formula, symmetry, method, calculated layer band gap [eV]
NaTcCl4, P-1, hybrid DFT (HSE06), 3.15